| Crystal | Space group | Case | Functional | ΔE_hydrolysis (to HF) [eV per H₂O] |
|---|---|---|---|---|
| ordered Ge0.0625Si0.9375F4 | P-43m | anion: F | rev-vdW-DF2 | -0.02 |